the H-decorated Ge dangling-bond defect (two Ge-Ge back bonds, one Ge-O back bond) close to the Ge(001)-Al₂O₃ interface (0.2 Å from the bottom Al₂O₃/Ge(001) interface (interface 2), on the Ge side) was studied in r2SCAN (remark: one site in one model; a lower structure may be missing; not checked against measurements), where its E_bind (EF at Ge VBM, relative to interstitial H at 6.8 Å depth in Ge, positive = bound) equals 1.87 eV, its binding energy with respect to the hydrogen interstitial 6.8 Å deep in the germanium (positive when bound) for a Fermi level in the middle of the germanium band gap equals 1.87 eV and its hydrogen binding energy relative to its interstitial position 6.8 Å into the germanium (Fermi energy at the conduction-band minimum of Ge, positive if favourable) equals 1.69 eV.